WCdCa2O6 in R3 by GGA-PBEsol => elastic constant C33 138.1 GPa, elastic constant C44 39.43 GPa, Poisson's ratio (Hill average) 0.335, longitudinal speed of sound in a polycrystal 5.403 km/s, transverse speed of sound in a polycrystal 2.691 km/s, elastic Debye temperature 382.3 K
ordered Ta1.5Nb0.5Mo in P4/mmm by GGA-PBEsol => elastic constant C33 328.2 GPa, elastic constant C44 55.23 GPa, Poisson's ratio (Hill average) 0.368, longitudinal speed of sound in a polycrystal 4.763 km/s, transverse speed of sound in a polycrystal 2.175 km/s, elastic Debye temperature 285.5 K
NiPtLa2N in P4/mmm by HSE => elastic constant C33 231.9 GPa, elastic constant C44 24.47 GPa, Poisson's ratio (Hill average) 0.334, longitudinal speed of sound in a polycrystal 4.238 km/s, transverse speed of sound in a polycrystal 2.117 km/s, elastic Debye temperature 262.0 K
Sn5RhCa in P4/mmm by GGA-PBEsol => elastic constant C33 94.31 GPa, elastic constant C44 22.70 GPa, Poisson's ratio (Hill average) 0.336, longitudinal speed of sound in a polycrystal 3.715 km/s, transverse speed of sound in a polycrystal 1.847 km/s, elastic Debye temperature 214.9 K
GaZr2Sb3 in P-4m2 by GGA-PBEsol => elastic constant C33 197.9 GPa, elastic constant C44 66.39 GPa, Drude plasma energy (mean over directions) 3.812 eV, Drude plasma energy (in the basal plane) 4.495 eV, Drude plasma energy (along c) 1.783 eV, resistivity times mean free path, ρλ (mean over directions) 21.82 10⁻¹⁶ Ω m²
Al3GaSc3Ge2 in P-62m by GGA-PBEsol => elastic constant C33 151.6 GPa, elastic constant C44 67.69 GPa, Poisson's ratio (Hill average) 0.239, longitudinal speed of sound in a polycrystal 6.147 km/s, transverse speed of sound in a polycrystal 3.599 km/s, elastic Debye temperature 458.0 K
BaAg2S2 in P-3m1 by GGA-PBEsol => elastic constant C33 104.5 GPa, elastic constant C44 11.67 GPa, Poisson's ratio (Hill average) 0.354, longitudinal speed of sound in a polycrystal 3.829 km/s, transverse speed of sound in a polycrystal 1.821 km/s, elastic Debye temperature 215.1 K
HgLiSBr in P3m1 by LDA => elastic constant C33 44.04 GPa, elastic constant C44 4.47 GPa, Poisson's ratio (Hill average) 0.409, longitudinal speed of sound in a polycrystal 3.070 km/s, transverse speed of sound in a polycrystal 1.202 km/s, elastic Debye temperature 140.0 K
Zn2AgCu2Ca in P-3m1 by HSE => elastic constant C33 68.19 GPa, elastic constant C44 26.06 GPa, Poisson's ratio (Hill average) 0.275, longitudinal speed of sound in a polycrystal 4.022 km/s, transverse speed of sound in a polycrystal 2.241 km/s, elastic Debye temperature 283.9 K
PtTiS3Te in P3m1 by HSE06+D3(BJ) => elastic constant C33 49.90 GPa, elastic constant C44 24.54 GPa, Poisson's ratio (Hill average) 0.240
HfSeH2 in R3m by GGA-PBEsol => elastic constant C33 258.2 GPa, elastic constant C44 57.29 GPa, Poisson's ratio (Hill average) 0.226, longitudinal speed of sound in a polycrystal 4.843 km/s, transverse speed of sound in a polycrystal 2.881 km/s, elastic Debye temperature 419.4 K
AlZnY4 in P4/mmm by GGA-PBEsol => elastic constant C33 70.82 GPa, elastic constant C44 47.19 GPa, Drude plasma energy (mean over directions) 2.611 eV, Drude plasma energy (in the basal plane) 2.841 eV, Drude plasma energy (along c) 2.076 eV, resistivity times mean free path, ρλ (mean over directions) 18.88 10⁻¹⁶ Ω m²
VZr3P4 in P3m1 by HSE => elastic constant C33 282.9 GPa, elastic constant C44 137.6 GPa, Poisson's ratio (Hill average) 0.246, longitudinal speed of sound in a polycrystal 7.125 km/s, transverse speed of sound in a polycrystal 4.134 km/s, elastic Debye temperature 530.3 K
Al8NiSc2 in P4/mmm by GGA-PBEsol => elastic constant C33 203.4 GPa, elastic constant C44 70.18 GPa, Poisson's ratio (Hill average) 0.200, longitudinal speed of sound in a polycrystal 7.649 km/s, transverse speed of sound in a polycrystal 4.684 km/s, elastic Debye temperature 607.5 K
Al5NiY3 in P-62m by HSE => elastic constant C33 146.2 GPa, elastic constant C44 91.60 GPa, Poisson's ratio (Hill average) 0.193, longitudinal speed of sound in a polycrystal 6.423 km/s, transverse speed of sound in a polycrystal 3.964 km/s, elastic Debye temperature 479.4 K
Ca2AuO2Br in R-3m by BEEF-vdW => elastic constant C33 102.7 GPa, elastic constant C44 15.74 GPa, Poisson's ratio (Hill average) 0.323, longitudinal speed of sound in a polycrystal 4.030 km/s, transverse speed of sound in a polycrystal 2.061 km/s, elastic Debye temperature 249.8 K
Al3NiCoRu in P4mm by HSE03 => elastic constant C33 367.1 GPa, elastic constant C44 122.5 GPa, Poisson's ratio (Hill average) 0.235, longitudinal speed of sound in a polycrystal 7.223 km/s, transverse speed of sound in a polycrystal 4.249 km/s, elastic Debye temperature 610.4 K
LaY4 in I4/m by GGA-PBEsol => elastic constant C33 57.29 GPa, elastic constant C44 33.70 GPa, Drude plasma energy (mean over directions) 3.267 eV, Drude plasma energy (in the basal plane) 2.938 eV, Drude plasma energy (along c) 3.841 eV, resistivity times mean free path, ρλ (mean over directions) 14.35 10⁻¹⁶ Ω m²
InTi2YC in P4/mmm by SOGGA => elastic constant C33 268.2 GPa, elastic constant C44 66.66 GPa, Poisson's ratio (Hill average) 0.216, longitudinal speed of sound in a polycrystal 6.382 km/s, transverse speed of sound in a polycrystal 3.842 km/s, elastic Debye temperature 489.3 K
Zn2Ti6As in P-62m by GGA-PBEsol => elastic constant C33 190.6 GPa, elastic constant C44 86.23 GPa, Poisson's ratio (Hill average) 0.274, longitudinal speed of sound in a polycrystal 6.278 km/s, transverse speed of sound in a polycrystal 3.505 km/s, elastic Debye temperature 462.6 K
W2Hf3 in R-3m by HSE => elastic constant C33 315.5 GPa, elastic constant C44 72.62 GPa, Poisson's ratio (Hill average) 0.272, longitudinal speed of sound in a polycrystal 4.242 km/s, transverse speed of sound in a polycrystal 2.376 km/s, elastic Debye temperature 292.3 K
EuMn2Bi2 in P-3m1 by HSE12s (remark: not the ground state) => elastic constant C33 62.99 GPa, elastic constant C44 24.47 GPa, largest spin moment on one atom 7.070 μB, Poisson's ratio (Hill average) 0.245, longitudinal speed of sound in a polycrystal 3.119 km/s, transverse speed of sound in a polycrystal 1.811 km/s
ordered Hf0.2Ti0.8S0.6Se1.4 in P3m1 by rVV10 => elastic constant C33 40.26 GPa, elastic constant C44 12.17 GPa, Poisson's ratio (Hill average) 0.246
BiAu3S4 in I-42m by GGA-PBEsol => elastic constant C33 82.04 GPa, elastic constant C44 13.91 GPa, Poisson's ratio (Hill average) 0.443, longitudinal speed of sound in a polycrystal 3.312 km/s, transverse speed of sound in a polycrystal 1.058 km/s, elastic Debye temperature 124.9 K
ordered Mg0.2Cd0.8O in I4/m by GGA-PBEsol => elastic constant C33 220.4 GPa, elastic constant C44 57.20 GPa, Poisson's ratio (Hill average) 0.332, longitudinal speed of sound in a polycrystal 5.410 km/s, transverse speed of sound in a polycrystal 2.713 km/s, elastic Debye temperature 392.8 K
Zn2Co3Ti in P4/mmm by r²SCAN => elastic constant C33 279.4 GPa, elastic constant C44 112.6 GPa, Poisson's ratio (Hill average) 0.287, longitudinal speed of sound in a polycrystal 6.149 km/s, transverse speed of sound in a polycrystal 3.363 km/s, elastic Debye temperature 490.4 K
Zn2InNi2Ca in P-3m1 by vdW-DF2 => elastic constant C33 48.12 GPa, elastic constant C44 22.47 GPa, Poisson's ratio (Hill average) 0.347, longitudinal speed of sound in a polycrystal 3.652 km/s, transverse speed of sound in a polycrystal 1.766 km/s, elastic Debye temperature 219.8 K
Y4Ca2SO7 in R3m by GGA-PBEsol => elastic constant C33 181.2 GPa, elastic constant C44 29.17 GPa, Poisson's ratio (Hill average) 0.344, longitudinal speed of sound in a polycrystal 6.011 km/s, transverse speed of sound in a polycrystal 2.933 km/s, elastic Debye temperature 386.1 K
AuCoSe2 in P63/mmc by GGA-PBEsol => elastic constant C33 305.5 GPa, elastic constant C44 15.80 GPa, Poisson's ratio (Hill average) 0.372, longitudinal speed of sound in a polycrystal 3.872 km/s, transverse speed of sound in a polycrystal 1.748 km/s, elastic Debye temperature 220.0 K
AgLaN in P4/nmm by GGA-PBEsol => elastic constant C33 167.1 GPa, elastic constant C44 48.25 GPa, Drude plasma energy (mean over directions) 3.691 eV, Drude plasma energy (in the basal plane) 3.786 eV, Drude plasma energy (along c) 3.493 eV, resistivity times mean free path, ρλ (mean over directions) 26.11 10⁻¹⁶ Ω m²
Mn4Fe in I4/m by r²SCAN (remark: not the ground state; doubtful) => elastic constant C33 424.2 GPa, elastic constant C44 202.3 GPa, Poisson's ratio (Hill average) 0.300, longitudinal speed of sound in a polycrystal 7.531 km/s, transverse speed of sound in a polycrystal 4.028 km/s, elastic Debye temperature 614.8 K
BiZrY in P4/nmm by GGA-PBEsol => elastic constant C33 153.6 GPa, elastic constant C44 39.56 GPa, Poisson's ratio (Hill average) 0.306